Simulation summary

α-alumina, complex formed by lanthanum at the aluminum position and yttrium at the aluminum position (LaAl–YAl), charge +1, spin 1/2, about C1 symmetry, nucleus: Al with 6 O at 1.79 to 2.01 Å, 1.97 Å from the atom with the most spin by HSE06 (remark: the isotropic part lacks core polarization) => principal ²⁷Al hyperfine value (smallest in size) -13.4 MHz, principal ²⁷Al hyperfine value (middle in size) -14.6 MHz, principal ²⁷Al hyperfine value (largest in size) -15.5 MHz